First-principles data

compound	symmetry	functional	remark	top zone-centre optical mode [cm⁻¹]	experiment
HfO2	P42/nmc	LAK	without LO-TO splitting	675	HfO2 (monoclinic, P21/c): highest zone-centre phonon 774 cm⁻¹ (highest Raman-active mode, Raman spectroscopy)